[RPBE ΔSCF on r2SCAN+rVV10 geometries] bare, unpassivated NiSi(010) (space group No. 62, Pnma setting, b shortest), surface Si atom (bonded to 4 Ni and Si, and to Mo of the adsorbate; level with the adsorbate-free surface's top heavy atom) beside intact adsorbed MoCl5, surface coverage 0.89 nm⁻² (remark: its lab check passed, but had no case like this; the thin slab distorts; the surface is metastable, as it has a lower form; partly dissociated, with a bond stretched by over 18%; at best metastable, as a reacted form is lower): Si 2p3/2 XPS peak position on a Fermi-referenced binding-energy scale calibrated with one measured line = 99.14 eV, Si 2p3/2 BE shift from the substrate signal = -0.53 eV
[r2SCAN ΔSCF on r2SCAN+rVV10 geometries] H-covered Si(100)-p(2×1) with all dimers doubly occupied (one H per dimer Si), surface Si atom (bonded to 2 Si, and to 2 F of the adsorbate; 1.1 Å above the adsorbate-free surface's top heavy atom) beside reacted SF4 (split into F2S (on Si) and 2 × F (on Si)), surface coverage 0.85 nm⁻² (remark: its lab check passed, but had no case like this; other products may be lower): Si 2p3/2 core ionization energy (relative to the vacuum level of the surface with no adsorbate, calibrated using one experimental peak) = 106.14 eV, Si 2p3/2 BE shift from the substrate signal = 2.29 eV, initial-state component of the Si 2p3/2 binding energy shift with respect to the substrate line = 1.34 eV, core-hole screening contribution to the Si 2p3/2 BE shift relative to the substrate signal = 0.95 eV
[PBEsol ΔSCF on r2SCAN+rVV10 geometries] amorphous SiO₂ surface at a coverage of 4.1 OH per nm², surface Si atom (bonded to 3 O, and to C of the adsorbate; 3.5 Å below the adsorbate-free surface's top heavy atom) beside reacted AlEt3 (split into C4H10Al (on O) and C2H5 (on Si)), surface coverage 0.69 nm⁻² (remark: its lab check passed, but had no case like this; one small patch, and a learned potential made the glass; the surface is metastable, as it has a lower form; other products may be lower): Si 2p3/2 core ionization energy (relative to the vacuum level of the surface with no adsorbate, calibrated using one experimental peak) = 107.79 eV, Si 2p3/2 BE shift from the substrate signal = -0.80 eV
[PBEsol ΔSCF on r2SCAN+rVV10 geometries] Si0.5Ge0.5(100)-(2×1), with one H on each dimer atom, surface Si atom (bonded to H, Si and 2 Ge; 0.1 Å below the surface's top heavy atom; one of 2 alike) (remark: one random arrangement of the alloy): silicon 2p3/2 ionisation energy referred to the vacuum level and calibrated against one measured line = 104.22 eV, Si 2p3/2 BE shift from the substrate signal = 0.14 eV
[HSE06 ΔSCF on r2SCAN+rVV10 geometries] beta-Si₃N₄ (0001) (clean surface), surface Si atom (bonded to 3 N, and to O of the adsorbate; 0.2 Å below the adsorbate-free surface's top heavy atom) beside reacted H2O (split into OH (on Si) and H (on N)), surface coverage 0.67 nm⁻² (remark: its lab check passed, but had no case like this; the surface is metastable, as it has a lower form; other products may be lower): Si 2p3/2 core ionization energy (relative to the vacuum level of the surface with no adsorbate, calibrated using one experimental peak) = 107.24 eV, Si 2p3/2 BE shift from the substrate signal = 0.43 eV
[RPBE ΔSCF on r2SCAN+rVV10 geometries] uncovered (111) face of CoSi₂ with a terminal silicon–cobalt–silicon trilayer, surface Si atom (bonded to 3 Co and 2 Si, and to S of the adsorbate; level with the adsorbate-free surface's top heavy atom) beside intact adsorbed COS, surface coverage 0.91 nm⁻² (remark: its lab check passed, but had no case like this; at best metastable, as a reacted form is lower): Si 2p3/2 XPS peak position on a Fermi-referenced binding-energy scale calibrated with one measured line = 99.54 eV, Si 2p3/2 BE shift from the substrate signal = 0.04 eV
[RPBE ΔSCF on r2SCAN+rVV10 geometries] bare Ru(0001) slab, Si atom (in C5H16NSi2; bonded to N and 2 C, and to Ru of the surface) of reacted SiMe3(NHSiMe3) (split into C5H16NSi2 (on Ru) and CH3 (on Ru)), surface coverage 0.99 nm⁻² (remark: its lab check passed, but had no case like this; other products may be lower): Si 2p3/2 XPS peak position on a Fermi-referenced binding-energy scale calibrated with one measured line = 100.13 eV